Calculated properties

## BaSr3Mg2P4 in Cm
r2SCAN results
remark: without LO-TO splitting
top zone-centre optical mode: 317 cm⁻¹

## LiLuPdSn in F$\bar{4}$3m
PBEsol results
m$_{e}$*: 0.53 mₑ

## Mn$_{3}$Ge in I4/mmm, (100) plane strained biaxially by +1%
PBEsol+SOC results
remark: not the ground state
net spin moment: 1.17 Bohr magnetons per atom
experimental value: unstrained Mn3Ge (D0_22, I4/mmm): saturation moment per atom = 0.23 μB (298 K, composition Mn3.4Ge)

## CaZrH$_{6}$ in Fm$\bar{3}$m
PBEsol results
orientationally averaged effective hole mass (harmonic average): 0.833 mₑ
VRH shear modulus G: 10.84 GPa
Young's modulus (Voigt–Reuss–Hill average): 28.96 GPa
single-crystal elastic constant C11: 80.42 GPa
single-crystal elastic constant C12: 3.88 GPa

## FeSi-type RuSi, (001) plane strained biaxially by +0.75%
r2SCAN results
total energy per atom referenced to zero strain: 1.310 meV per atom
mean in-plane stress (negative in compression): 2.256 GPa

## ScCoAl$_{5}$ in P4/mmm
PBEsol results
bulk resistivity at room temperature: 10.9 uOhm cm

## As$_{3}$PO$_{4}$F$_{4}$ in P1
r²SCAN+D3(BJ) results
average ε$_{∞}$: 2.830
n$_{∞}$ (orientational average): 1.682

## SrAgI$_{2}$Br in C2
PBEsol results
orientationally averaged effective hole mass (harmonic average): 2.239 mₑ
VRH shear modulus G: 7.95 GPa
Young's modulus (Voigt–Reuss–Hill average): 21.38 GPa
Hill-averaged Poisson ratio: 0.346
longitudinal wave velocity of the polycrystalline aggregate: 2.574 km s⁻¹

## WPt in P$\bar{1}$
PBEsol results
bulk elastic modulus: 311 GPa

## La$_{2}$MgZnN in P4/mmm
PBEsol results
Debye temperature derived from elastic moduli: 321.7 K

## BaSr$_{5}$Si$_{2}$O$_{10}$ in Fmm2, -3.6% (001) biaxial strain, out-of-plane dimension fixed
G0W0+BSE results
binding energy of the first direct exciton: 0.720 eV
refractive index at 589 nm including excitonic effects: 1.898

## Pd$_{4}$GeSi in P4/mmm
HISS results
remark: without LO-TO splitting
top zone-centre optical mode: 362 cm⁻¹